Simulation summary

Crystal & Space group & System & Method & Remark & Result & experiment \\
\hline
AlInTe3 & No. 160 & - & DFT (LDA) & - & density of states within about 0.4 eV of the Fermi level 0.372 states/eV per atom & - \\
Nb2B3 & No. 63 & Ni_Nb defect (12-fold site), 12.5% Ni-doped & DFT (r2SCAN) & - & density of states within about 0.4 eV of the Fermi level 0.278 states/eV per atom & - \\
Hf5YN6 & No. 12 & - & BEEF-vdW & - & density of states within about 0.4 eV of the Fermi level 0.279 states/eV per atom & - \\
Mo8W3Nb & No. 65 & - & hybrid DFT (HSE06) & - & density of states within about 0.4 eV of the Fermi level 0.418 states/eV per atom & - \\
τ-manganese aluminum & No. 123 & - & hybrid DFT (HSE06) & - & density of states within about 0.4 eV of the Fermi level 0.380 states/eV per atom; spin polarisation near the Fermi level -44.18 %; largest spin moment on one atom 3.884 μB & MnAl (τ, P4/mmm): ordered moment = 1.94 μB (for Mn) \\
Al4PtCo3 & No. 123 & Zn_Al defect, 1-in-16 replacement & DFT-PBEsol & - & density of states within about 0.4 eV of the Fermi level 0.480 states/eV per atom & - \\
GaZnAu6 & No. 12 & V_Au× defect (next to 8 Au, 2 Ga and 2 Zn), 32-atom simulation cell & DFT (r2SCAN) & doubtful & density of states within about 0.4 eV of the Fermi level 0.260 states/eV per atom & - \\
WVB2 & No. 38 & - & rMS-RPBEl & - & density of states within about 0.4 eV of the Fermi level 0.414 states/eV per atom & - \\
Sn4Rh3 & No. 166 & Co_Rh defect (next to 2 Rh and 6 Sn), 1-in-12 replacement & DFT (r2SCAN) & - & density of states within about 0.4 eV of the Fermi level 0.484 states/eV per atom & - \\
GaZnNi & No. 131 & Fe_Ni defect, 25% Fe-doped & LAK & - & density of states within about 0.4 eV of the Fermi level 0.383 states/eV per atom & - \\
Al2Rh4FeMn & No. 123 & Mg_Mn defect, 1-in-4 replacement & r2SCAN+rVV10 & - & density of states within about 0.4 eV of the Fermi level 0.200 states/eV per atom; spin polarisation near the Fermi level 39.28 %; net spin moment of the cell 31.36 μB; largest spin moment on one atom 3.908 μB & - \\
Ta3Hf2Ge4 & No. 14 & - & DFT (LDA) & - & density of states within about 0.4 eV of the Fermi level 0.375 states/eV per atom & - \\
SnNiRhLaSb & No. 67 & Ge_Sb defect, 1-in-6 replacement & DFT (r2SCAN) & - & density of states within about 0.4 eV of the Fermi level 0.556 states/eV per atom & - \\
Ti5Nb2Au & I4/mmm & W substituting for Ti (next to 8 Ti), 1 in 20 & DFT-PBEsol & - & density of states within about 0.4 eV of the Fermi level 1.403 states/eV per atom & - \\
SnAuSb & No. 216 & Cu_i× defect, 24-atom simulation cell & DFT (LDA) & - & density of states within about 0.4 eV of the Fermi level 0.385 states/eV per atom & - \\
D019 Ir3W & - & Y_W defect, 16.7% Y-doped & vdW-DF-cx & - & density of states within about 0.4 eV of the Fermi level 0.485 states/eV per atom & - \\
L12 Fe3Ge & - & Re_Fe defect, 16.7% Re-doped & DFT (r2SCAN) & - & density of states within about 0.4 eV of the Fermi level 0.392 states/eV per atom; spin polarisation near the Fermi level -42.31 %; net spin moment of the cell 13.9 μB; largest spin moment on one atom 2.817 μB & - \\
Cu2STe & P4mm & - & DFT (LDA) & - & density of states within about 0.4 eV of the Fermi level 0.599 states/eV per atom & - \\
Zr5Sb3Se & No. 193 & As_Sb defect, 1-in-12 replacement & hybrid DFT (HSE06) & - & density of states within about 0.4 eV of the Fermi level 0.467 states/eV per atom & - \\
Y2ScIrGa3SnGe & Pm & - & r2SCAN+SOC & - & density of states within about 0.4 eV of the Fermi level 0.307 states/eV per atom & - \\
RhPt3 & I4/mmm & - & r2SCAN+rVV10 & - & density of states within about 0.4 eV of the Fermi level 1.534 states/eV per atom & - \\
InAu3 & No. 221 & V_In× defect, 32-atom simulation cell & OFR2 & doubtful & density of states within about 0.4 eV of the Fermi level 0.320 states/eV per atom & - \\
Ti2GeN & R-3m & neutral Ge vacancy, 28-atom cell & r2SCAN+rVV10 & - & density of states within about 0.4 eV of the Fermi level 0.596 states/eV per atom & - \\
V5S4 & No. 87 & Li_V defect (7-fold site), 1-in-15 replacement & hybrid DFT (HSE06) & doubtful: the average over energy may be far from the value at the Fermi level itself, and can even change the other way & density of states within about 0.4 eV of the Fermi level 0.355 states/eV per atom & - \\
1T-tantalum disulphide & No. 164 & I_S defect, 12.5% I-doped & r2SCAN+rVV10 & - & density of states within about 0.4 eV of the Fermi level 0.498 states/eV per atom & - \\
ordered Hf2NiAs0.5P0.5 & No. 2 & - & r2SCAN+rVV10 & - & density of states within about 0.4 eV of the Fermi level 0.575 states/eV per atom & - \\
Ag4Pd2Ca & No. 139 & V_Ag× defect, 28-atom simulation cell & HISS & - & density of states within about 0.4 eV of the Fermi level 0.242 states/eV per atom & - \\
Ga5Ru2Ca & No. 12 & - & rVV10 & - & density of states within about 0.4 eV of the Fermi level 0.476 states/eV per atom & - \\
NiBaGe & No. 62 & Si_Ge defect, 1-in-8 replacement & r2SCAN+SOC & - & density of states within about 0.4 eV of the Fermi level 0.567 states/eV per atom & - \\
Ga2ZrSc2 & No. 127 & Zn_Ga defect, 1-in-12 replacement & hybrid DFT (HSE06) & - & density of states within about 0.4 eV of the Fermi level 0.798 states/eV per atom & - \\
ordered InTe0.5Se0.5 & No. 166 & - & hybrid DFT (HSE06) & - & density of states within about 0.4 eV of the Fermi level 0.422 states/eV per atom & - \\
SrNiSi & P4/nmm & neutral Ni vacancy, 24-atom cell & DFT (r2SCAN) & - & density of states within about 0.4 eV of the Fermi level 0.580 states/eV per atom & - \\